VASP (PBEsol, Makov-Payne) run on polar HfO2 with an O_3c vacancy next to Sn and Nb (Δμ(O) = −2 eV) finished: depth of the first electron = 2.82 eV, optical depth of the first electron = 3.96 eV, binding energy = -0.137 eV
HSE run on fourfold F beside Ti in Y2O3 at Δμ(O) = −4.5 eV finished: depth of the first electron = 2.28 eV, relaxation energy of the first electron = 1.29 eV, binding energy = -0.0794 eV
VASP (PBEsol, Makov-Payne) run on O_3c vacancy with one La neighbor in ZrO2 under Δμ(O) = −4 eV finished: depth of the first electron = 0.929 eV, optical depth of the first electron = 1.72 eV, correlation energy U = 0.729 eV, binding energy = 0.840 eV